Computed values

Compound; Theory; Remark; Result
single H substituting for one O in amorphous In–Si oxide of composition In:Si = 5:1; HISS; "a learned potential made the glass; not checked against measurements; leaves out levels buried in the valence band; some of its traps are shallow in r2SCAN, and may ionise in a larger cell"; standard deviation over sites of the occupied Kohn-Sham defect level, charge -1 0.38 eV
single H substituting for one O in amorphous In–Sn oxide of composition In:Sn = 5:1; r²SCAN; "a learned potential made the glass; not checked against measurements; leaves out levels buried in the valence band; some of its traps are shallow in r2SCAN, and may ionise in a larger cell"; standard deviation over sites of the occupied Kohn-Sham defect level, charge -1 0.20 eV
a-In-Sb-O (In:Sb = 5:1) containing an H_i defect; HISS; "a learned potential made the glass; not checked against measurements; leaves out levels buried in the valence band; some of its traps are shallow in r2SCAN, and may ionise in a larger cell"; σ over sites of the occupied KS defect-level energy (q = -1, OH beside two trapped electrons) 0.55 eV
interstitial H in amorphous In-Ga-Sn-Zn oxide (In:Ga:Sn:Zn = 2:1:1:2); HSE06 (relaxed in HSE06); "a learned potential made the glass; not checked against measurements; leaves out levels buried in the valence band; some of its traps are shallow in r2SCAN, and may ionise in a larger cell"; σ over sites of the occupied KS defect-level energy (q = -1, OH beside two trapped electrons) 0.40 eV
one H atom captured in an O vacancy in a-InHfZnO_x (In:Hf:Zn = 3:1:2); HISS; "a learned potential made the glass; not checked against measurements; leaves out levels buried in the valence band; some of its traps are shallow in r2SCAN, and may ionise in a larger cell"; standard deviation over sites of the occupied Kohn-Sham defect level, charge -1 0.48 eV
a-In-Ta-O (In:Ta = 5:1) containing an H_i defect; DD-PBE0; "a learned potential made the glass; not checked against measurements; leaves out levels buried in the valence band; some of its traps are shallow in r2SCAN, and may ionise in a larger cell"; σ over sites of the occupied KS defect-level energy (q = -1, OH beside two trapped electrons) 0.25 eV